First-principles data

When RbUO₃Cl (space group P2₁/m) (under uniaxial strain of +1% in the [100] direction) is calculated with r²SCAN, the longest distance from Rb to its first shell of neighbours is 3.666 Å and the mean transverse strain is -0.268 %.